DFT results

Task: estimate the PBEsol at r2SCAN's lattice result for an O–Ga defect pair (O_N–Ga_Al) in 2H-AlN (charge -1, C1 but nearly Cs symmetry, atom: the defect's O, with 3 Al as neighbours).
Answer: Einstein wavenumber ν̃_E in the stiffest direction with the remaining atoms held fixed 649 1/cm